Crystal & Symmetry & Case & Theory & Remark & Result \\
\hline
SnCsClI2 & P4/mmm, no. 123 & - & PBE & - & hole mass (harmonic mean over directions) 0.063 m_e \\
B2 cesium bromide & - & - & PBEsol & doubtful & hole mass (harmonic mean over directions) 1.028 m_e \\
Ga3P2As & Cm, no. 8 & - & PBEsol+D3(BJ) & - & hole mass (harmonic mean over directions) 0.200 m_e \\
Ba2F2IBr & P4mm, no. 99 & SL with (m, n) = (1, 1) & LDA & - & hole mass (harmonic mean over directions) 0.995 m_e \\
aluminum nitride & - & - & LDA & - & hole mass (harmonic mean over directions) 0.608 m_e \\
Sn2ZrHfO8 & P21, no. 4 & SL with (m, n) = (2, 2) & mBJ & - & hole mass (harmonic mean over directions) 2.086 m_e \\
ScGaO3 & P63/mmc & - & WC & - & hole mass (harmonic mean over directions) 1.066 m_e \\
ScBN2 & P3m1, no. 156 & - & PBE & - & hole mass (harmonic mean over directions) 1.006 m_e \\
PtSnS2SeTe & Pm, no. 6 & SL with (m, n) = (1, 1) & LAK & - & hole mass (harmonic mean over directions) 0.319 m_e \\
Ge4SSeTe2 & Pm, no. 6 & - & rev-vdW-DF2 & - & hole mass (harmonic mean over directions) 0.204 m_e \\
paraelectric lithium niobate & R-3c, no. 167 & - & PBE & - & hole mass (harmonic mean over directions) 1.830 m_e \\
GaSbSe3 & Cc, no. 9 & - & PBE & - & hole mass (harmonic mean over directions) 1.188 m_e \\
Cd3ZnTeSSe2 & Pm & 1 + 1 superlattice & PBEsol & doubtful: the cells may differ in a second way, such as a distortion that only some of them made, so their differences needn't come from the stated change & hole mass (harmonic mean over directions) 0.196 m_e \\
AlGaP2 & P-4m2, no. 115 & - & GLLB-SC & - & hole mass (harmonic mean over directions) 0.319 m_e \\
Al4P2AsSb & Cm, no. 8 & - & PBEsol & - & hole mass (harmonic mean over directions) 0.254 m_e \\
Sn2SiGeC4 & P3m1 & 3 + 3 superlattice & PBEsol & - & hole mass (harmonic mean over directions) 0.427 m_e \\
AgNaCl2 & P4/nmm, no. 129 & SL with (m, n) = (4, 4) & PBEsol & - & hole mass (harmonic mean over directions) 0.763 m_e \\
InScO3 & P3m1, no. 156 & SL with (m, n) = (1, 1) & PBEsol & doubtful & hole mass (harmonic mean over directions) 1.238 m_e \\
W2Mo2S4Se3Te & Pm, no. 6 & SL with (m, n) = (1, 1) & GFN1-xTB (tight binding) & doubtful: it relaxed to a cell whose proportions differ from the given one's by over 8% & hole mass (harmonic mean over directions) 1.299 m_e; shear modulus (Hill average) 38.60 GPa; Young's modulus (Hill average) 95.37 GPa; highest zone-centre vibration of the computed cell 426.4 cm⁻¹; Poisson's ratio (Hill average) 0.235 \\
SnPdZr & F-43m, no. 216 & - & PBEsol & - & hole mass (harmonic mean over directions) 0.578 m_e \\
NbTaLi2O6 & R3, no. 146 & SL with (m, n) = (1, 1) & PBE & - & hole mass (harmonic mean over directions) 2.136 m_e \\
CdPb3Te2Se2 & P21/m, no. 11 & SL with (m, n) = (2, 2) & PBEsol & - & hole mass (harmonic mean over directions) 0.163 m_e \\
smithsonite (zinc carbonate) & R-3c, no. 167 & - & PBE & - & hole mass (harmonic mean over directions) 1.691 m_e \\
NbTaLiNaO6 & R3, no. 146 & SL with (m, n) = (1, 1) & PBE & - & hole mass (harmonic mean over directions) 2.478 m_e \\